| formula | symmetry | functional | wavelength of the reflectance dip [nm] | dip reflectivity R_dip [%] |
|---|---|---|---|---|
| Ni2Mo4C | Fd-3m | DFT-r2SCAN | 470 | 57 |
| Pt4Sr2As2P | I-4m2 | DFT-r2SCAN | 520 | 37 |